Computed values

[rev-vdW-DF2] Ru(CO)_ads → Ru_ads + CO_ads on ruthenium (10-15) (remark: an earlier saddle may be higher): Ru-O bond length in the transition state (breaking bond) = 2.94 Å, transition-state imaginary-mode wavenumber with immobile slab atoms, sign dropped = 40 cm⁻¹, total net Bader charge of the adsorbed species in the TS geometry = -0.43 e, ZPE correction to the forward barrier = -0.01 eV